{"formula": "Au₄Ga₃Sb₃", "sg": "P3m1, #156", "case": "Ag substitutional on Au (site 3 of 4), 1 in 12", "xc": "MACE-MPA-0 (machine-learned potential)", "substitution energy [eV]": 0.56}
{"formula": "SrZn₂Al₂", "sg": "I4/mmm, #139", "case": "(100) surface plane, 4.2 Å film", "xc": "TM", "work function [eV]": 3.38}
{"formula": "rhombohedral BiFeO3", "sg": "R3c", "case": "Zn substituting for Bi, 1 in 6", "xc": "HSE06", "computed widest gap near the Fermi level [eV]": 2.389, "computed gap between filled and empty levels [eV]": 0.243, "net spin moment of the cell [μB]": 1, "largest spin moment on one atom [μB]": 4.105}
{"formula": "GaAl3As4", "sg": "Cm", "case": "B substituting for Ga (site 1 of 2), 1 in 4", "xc": "r2SCAN+D3(BJ)-ATM", "substitution energy [eV]": 1.86}